| Compound | System | Method | Theoretical VBM–CBM gap [eV] |
|---|---|---|---|
| tantalum niobium selenide (TaNb2Se6) | freestanding sheet | DFT (PBEsol) | 0.0 |